* Pd5CuGa6 (C2/m, #12), V_Ga^0 (8-fold site), 36-atom cell: r2SCAN+SOC (remark: doubtful: the average over energy may be far from the value at the Fermi level itself, and can even change the other way) density of electronic states g(E) within roughly 0.4 eV on either side of the Fermi level 0.285 states/eV per atom
* LaAgZn2 (Fm-3m, #225): PBEsol density of electronic states g(E) within roughly 0.4 eV on either side of the Fermi level 0.446 states/eV per atom
* TaW3SSe7 (Cm, #8), V_Se^0 (site 2 of 7), 24-atom cell: rVV10 density of electronic states g(E) within roughly 0.4 eV on either side of the Fermi level 0.165 states/eV per atom
* Y3GeC (Cmcm), neutral Ge vacancy, 30-atom cell: PBEsol density of electronic states g(E) within roughly 0.4 eV on either side of the Fermi level 0.833 states/eV per atom
* Mg3Y3IrAgCu (P3, #143), Mg_Y^0, 27-atom cell: HSE06 density of electronic states g(E) within roughly 0.4 eV on either side of the Fermi level 0.582 states/eV per atom
* LuCo2Ge2 (I4/mmm), Ga substituting for Ge, 1 in 10: optPBE-vdW density of electronic states g(E) within roughly 0.4 eV on either side of the Fermi level 0.670 states/eV per atom
* Sc3Pd12Sb (P4/mmm, #123), C_i^0, 32-atom cell: PBEsol density of electronic states g(E) within roughly 0.4 eV on either side of the Fermi level 0.386 states/eV per atom
* WPt6Ag (P4/mmm, #123), Mg_Ag, 1 in 4: r²SCAN density of electronic states g(E) within roughly 0.4 eV on either side of the Fermi level 0.595 states/eV per atom
* MoSi (P4/nmm, #129), V_Si^0, 32-atom cell: HISS density of electronic states g(E) within roughly 0.4 eV on either side of the Fermi level 0.284 states/eV per atom
* MAX-phase Ti2GaN, Pb_Ti, 6.25% Pb: PBEsol density of electronic states g(E) within roughly 0.4 eV on either side of the Fermi level 0.445 states/eV per atom
* Sc2Co3Al (R-3m, #166): AM05+SOC density of electronic states g(E) within roughly 0.4 eV on either side of the Fermi level 1.260 states/eV per atom
* Zr3Ti3NiSb2 (P31m, #157): r²SCAN density of electronic states g(E) within roughly 0.4 eV on either side of the Fermi level 0.896 states/eV per atom
* Pt8Al21 (I41/a), Ga substituting for Pt (10-fold site), 1 in 16: MN12-SX density of electronic states g(E) within roughly 0.4 eV on either side of the Fermi level 0.172 states/eV per atom
* Y2ScAs2 (P4/mbm, #127), P_As, 1 in 12: r²SCAN density of electronic states g(E) within roughly 0.4 eV on either side of the Fermi level 0.680 states/eV per atom
* TaPd (P4/nmm, #129), Mn_Pd, 1 in 16: HSE06 density of electronic states g(E) within roughly 0.4 eV on either side of the Fermi level 0.399 states/eV per atom
* SrMgLaIn (F-43m, #216): r2SCAN-L density of electronic states g(E) within roughly 0.4 eV on either side of the Fermi level 0.685 states/eV per atom
* Ti2SiAsTe2, V_Te^0 in a sheet, 24-atom cell: vdW-DF-cx density of electronic states g(E) within roughly 0.4 eV on either side of the Fermi level 0.500 states/eV per atom
* Nb2MoSi2 (P4/mbm, #127): vdW-DF2 density of electronic states g(E) within roughly 0.4 eV on either side of the Fermi level 0.683 states/eV per atom
* LaPd8In2 (P-1, #2): MS0 density of electronic states g(E) within roughly 0.4 eV on either side of the Fermi level 0.434 states/eV per atom
* D024 TiPt3 (P63/mmc), Re substituting for Pt (site 1 of 2), 1 in 24: r²SCAN (remark: doubtful: the average over energy may be far from the value at the Fermi level itself, and can even change the other way) density of electronic states g(E) within roughly 0.4 eV on either side of the Fermi level 0.473 states/eV per atom
* SrCaSi4 (P-3m1, #164), Na_Ca, 1 in 4: M06-SX density of electronic states g(E) within roughly 0.4 eV on either side of the Fermi level 0.129 states/eV per atom
* Hf4NiSi (I422, #97): HSE06 density of electronic states g(E) within roughly 0.4 eV on either side of the Fermi level 0.728 states/eV per atom
* Ti2In (I4/mmm, #139), Pb_In, 1 in 9: PBEsol density of electronic states g(E) within roughly 0.4 eV on either side of the Fermi level 1.011 states/eV per atom
* HfZrMoZn (P4mm, #99), Ti_Zr, 1 in 8: r²SCAN density of electronic states g(E) within roughly 0.4 eV on either side of the Fermi level 0.824 states/eV per atom